DFT results

formula & symmetry & system & theory & remark & result \\
\hline
monoclinic ZrO2 & P2_1/c & V_O, O site with CN = 3, q = +2, defect conc. 1E20/cm3, excl. free-carrier scattering, direction-averaged & PBEsol (partly with r2SCAN force constants) + T-matrix and Boltzmann transport & the same calculation in r2SCAN missed its lab check on dopants that give free carriers; the defect's scattering is probably a little low; the host's anharmonic force constants fit less well than usual; a lower structure may have been missed; this charge state may not be the stable one & κL reduction at room temperature 15 %; Δ(1/κ) at room temperature 17 m K/kW \\
the reaction SiBr4* → SiBr3* + Br* on Si-terminated HfSi(210) (axes b < c < a) & - & - & RPBE//rev-vdW-DF2 & - & transition-state energy referenced to the vapour-phase reactant 0.34 eV \\
gaseous ZnCl(hfac) & - & name: chloro(hexafluoroacetylacetonato)zinc & ωB97X-D3(BJ) & - & interatomic distance d(Zn-Cl) 2.105 Å; central atom–ligand distance d(Zn–O) 1.947 Å; smallest Cl–Zn–O bond angle 133 °; maximum Cl–Zn–O valence angle 134 °; θ_O-Zn-O 93 ° \\
gaseous AlH(tBu) & - & name: (tert-butyl)hydridoaluminium & binary-encounter-Bethe (BEB) theory on Hartree-Fock orbitals with an ωB97M-V threshold & not checked against measurements & maximum total electron-impact ionization cross section 14.8 Å²; electron impact energy at maximum σ_ion 66 eV \\